DFT results

| compound | space group | case | functional | remark | result |
|---|---|---|---|---|---|
| MeOH adsorbed on amorphous SiO2 with 4.1 Si-CH3 per nm² | - | coverage 0.69 per nm², intact | RPBE-D3//r²SCAN+rVV10 | not checked against measurements; one small patch, and a learned potential made the glass | adsorption energy (negative if bound) -0.43 eV |
| monoclinic HfO2 | No. 14 | substitutional tin on the hafnium site, charge -2 | DFT-r2SCAN | such values missed their lab check | initial-state O 1s binding-energy shift from the perfect crystal (one atom 2.1 Å from the defect's centre) -0.51 eV; initial-state O 1s binding-energy shift from the perfect crystal (one atom 2.2 Å from the defect's centre) -0.69 eV; initial-state O 1s binding-energy shift from the perfect crystal (one atom 2.3 Å from the defect's centre) -0.53 eV; initial-state O 1s binding-energy shift from the perfect crystal (one atom 2.5 Å from the defect's centre, the lower in value of 2 sorts there) -0.80 eV; initial-state O 1s binding-energy shift from the perfect crystal (one atom 2.5 Å from the defect's centre, the higher in value of 2 sorts there) -0.67 eV; initial-state O 1s binding-energy shift from the perfect crystal (mean over 2 atoms 2.6 Å from the defect's centre) -0.85 eV |